compound	space group	case	method	result
Al3BC3	P63/mmc	-	hybrid DFT (HSE06)	calculated band gap 2.63 eV
BaMgVF6	P2/m	-	r2SCAN+U	magnetization M 0.00 μB per atom
BiRhRuO6	P21/c	-	r2SCAN+rVV10	max. atomic moment 1.05 μ_B; saturation magnetic polarisation Js 0.00 T; abs((N_↑ − N_↓)/(N_↑ + N_↓)) at EF 0.00 %; FM stabilisation energy against the most favourable competing order -51 meV per magnetic atom
Ni₂ZrO₄	P2/c, No. 13	-	r2SCAN+U	mass per unit volume 6.05 g/cm^3; formation energy ΔEcp relative to the most competing phases 39 meV atom⁻¹
VPd₅S	P4/mmm, No. 123	double counting: fixed, bands: pbesol, kelvin: 600	PBEsol+DMFT at 600 K with a fixed double counting	DMFT magnetic-ion character of the band-edge states (lesser of the two edge values, 0 if there is no gap or a broad band defines it) 0.00 %
MnIrSi	Pnma, No. 62	(100) face	DFT (r2SCAN)	E_vac − EF 3.82 eV
SnWO₃	Cmcm, No. 63	-	r2SCAN+rVV10	formation energy from the elements -1.80 eV/atom
CoPdZn2	Fm-3m	-	DFT-PBEsol	mass per unit volume 9.81 g/cm^3; DOS(EF) 0.48 per eV per atom
Fr2HgO2	I4/mmm	-	hybrid DFT (HSE06)	calculated band gap 3.10 eV
LuTe₂	C2/m, No. 12	-	hybrid DFT (HSE06)	calculated band gap 1.47 eV
WMn₃Al₄Si₄	C2, No. 5	-	DFT (r2SCAN)	max. atomic moment 2.12 μ_B; saturation magnetic polarisation Js 0.07 T; abs((N_↑ − N_↓)/(N_↑ + N_↓)) at EF 100 %; FM stabilisation energy against the most favourable competing order -153 meV per magnetic atom
W₉C	I4/mmm, No. 139	-	DFT (r2SCAN)	formation energy from the elements 0.11 eV/atom
CuHfSnO₅	Cc, No. 9	-	r2SCAN+rVV10	formation energy from the elements -2.21 eV/atom
MnZrGeN₃	C2, No. 5	-	DFT (r2SCAN)	mass per unit volume 5.94 g/cm^3; formation energy ΔEcp relative to the most competing phases 82 meV atom⁻¹; cohesive energy of the solid 5.40 eV/atom; DOS(EF) 0.15 per eV per atom
NiPd2O3	R-3m	-	r2SCAN+U	formation energy from the elements -0.59 eV/atom
Y₂Nb₂O₇ pyrochlore	-	-	DFT (r2SCAN)	formation energy from the elements -3.30 eV/atom
Cd₃Cr₉S₁₆	P4̄m2, No. 115	-	DFT (r2SCAN)	max. atomic moment 3.25 μ_B; saturation magnetic polarisation Js 0.61 T; FM stabilisation energy against the most favourable competing order 11.5 meV per magnetic atom
BaSrBiF₇	P2₁2₁2₁, No. 19	nonmagnetic calculation	DFT (r2SCAN)	formation energy from the elements -3.59 eV/atom
SCBO	I4̄2m, No. 121	-	r2SCAN+U	maximum altermagnetic spin splitting 0.18 eV; mean altermagnetic band splitting 0.044 eV; stabilization energy of the best altermagnetic state over the best non-altermagnetic state 0.2 meV per magnetic atom
CuAg₂P	Cmcm, No. 63	-	r2SCAN+rVV10	calculated band gap 0.00 eV
K3Mg3Mn2Zn7P9	Cm	-	DFT (r2SCAN)	bulk modulus B 52 GPa
NiMo₂O₆	Pbcn, No. 60	-	r2SCAN+U	mass per unit volume 5.87 g/cm^3; formation energy ΔEcp relative to the most competing phases 62 meV atom⁻¹; DOS(EF) 0.08 per eV per atom
BaCu₃O₄	P4/mmm, No. 123	-	hybrid DFT (HSE06)	calculated band gap 1.72 eV
Ga₂IrO₅	C2/c, No. 15	-	DFT (r2SCAN)	formation energy from the elements -1.62 eV/atom